Computed values

gas-phase SnCl2I fragmenting into SnCl2 and atomic iodine by r2SCAN-D4//ωB97X-D3(BJ) (remark: not checked against measurements) → bond dissociation energy at 0 K 0.95 eV
gas-phase dissociation GaMe(OAc) → Ga(OAc) + CH3 by ωB97M-V//ωB97X-D3(BJ) (remark: not checked against measurements) → bond dissociation energy at 0 K 1.01 eV
gas-phase dissociation SnMeI → SnMe + I by ωB97M-V//ωB97X-D3(BJ) (remark: not checked against measurements) → bond dissociation energy at 0 K 2.70 eV
gas-phase dissociation GeMe2(OMe)2 → GeMe2(OMe) + OCH3 by B2GP-PLYP-D3(BJ)//ωB97X-D3(BJ) (remark: not checked against measurements) → bond dissociation energy at 0 K 4.09 eV
MoCl → Mo + Cl (gas phase) by CCSD(T)//ωB97X-D3(BJ) (remark: not checked against measurements) → bond dissociation energy at 0 K 3.72 eV
gas-phase dissociation W(vinyl)F5 → WF5 + C2H3 by B2GP-PLYP-D3(BJ)//ωB97X-D3(BJ) (remark: not checked against measurements) → bond dissociation energy at 0 K 2.50 eV
gas-phase HfCl2(NH2)2 fragmenting into HfCl(NH2)2 and atomic chlorine by ωB97M-V//ωB97X-D3(BJ) (remark: not checked against measurements) → bond dissociation energy at 0 K 5.41 eV
gas-phase dissociation WCl5(OEt) → WCl5 + OEt by r2SCAN-D4//ωB97X-D3(BJ) (remark: not checked against measurements; a structure keeps a stray imaginary mode) → bond dissociation energy at 0 K 2.95 eV
gas-phase dissociation SiCpH3 → SiCpH2 + H by r2SCAN-D4//ωB97X-D3(BJ) (remark: not checked against measurements) → bond dissociation energy at 0 K 3.68 eV
gas-phase dissociation HfCp2(OMe)2 → HfCp(OMe)2 + Cp by PBE0-D3(BJ)//ωB97X-D3(BJ) (remark: not checked against measurements) → bond dissociation energy at 0 K 3.52 eV
gas-phase dissociation 1-C4H8 → CH3CHCHCH2 + H, parent molecule: 1-butene by CCSD(T)//ωB97X-D3(BJ) (remark: not checked against measurements) → bond dissociation energy at 0 K 3.57 eV
gas-phase dissociation MgCl(OSiMe3) → MgCl + OSiMe3 by r2SCAN-D4//ωB97X-D3(BJ) (remark: not checked against measurements) → bond dissociation energy at 0 K 4.68 eV